{"compound": "a-InGaZnO4 (cooling rate 270 K/ps)", "system": "O atom (bonded to 3 In and 1 Ga; 2.72 Å from the defect) at an O vacancy holding one H (charge -1; as H on metal; the missing O was bonded to 2 In and 2 Zn; nearest metals Zn at 1.8 Å, In at 2.1 Å, Zn at 2.1 Å, In at 2.4 Å and Ga at 3.3 Å)", "method": "HSE06 on r2SCAN geometries", "remark": "such values missed their lab check; a learned potential made the glass; it may ionize in a larger cell; metals trap two of the electrons, and in HSE06 such forms are almost never as stable as charge +1", "C_Q(¹⁷O) [MHz]": 2.59}